Cs₄RhO₄ [No. 87], (100) facet, 17.2 Å thick film
functional: sX-LDA
remark: not the ground state
net spin moment: 0.33 μB/atom

Cu3Ta2O8 [P-1]
functional: PBEsol
remark: not the ground state
net spin moment: 0.22 μB/atom